Computed values

compound, symmetry, system, theory, remark, result
FeTlSe₂, "C2/m, no. 12", -, PBEsol+DMFT, not the ground state, largest long-lived d-shell local moment in the paramagnetic state 1.057 μB; maximum instantaneous local moment of a d shell 2.091 μB; quasiparticle mass enhancement 1/Z 2.047
Cu₂SrO₃, "Cmmm, no. 65", "uniaxial strain ∥ [001]: +3%, transverse dimensions constant", PBEsol+DMFT, -, largest long-lived d-shell local moment in the paramagnetic state 0.796 μB; maximum instantaneous local moment of a d shell 0.921 μB
BiInPd₄Mn₂, "R3̄m, no. 166", -, PBEsol+DMFT, -, largest long-lived d-shell local moment in the paramagnetic state 4.031 μB; maximum instantaneous local moment of a d shell 4.102 μB
ZrRhAl5, P4/mmm, -, PBEsol+DMFT, -, largest long-lived d-shell local moment in the paramagnetic state 0.027 μB; maximum instantaneous local moment of a d shell 1.072 μB; quasiparticle mass enhancement 1/Z 1.007
Co₂Si, "Fm3̄m, no. 225", -, PBEsol+DMFT, -, largest long-lived d-shell local moment in the paramagnetic state 0.268 μB; maximum instantaneous local moment of a d shell 1.385 μB; quasiparticle mass enhancement 1/Z 1.524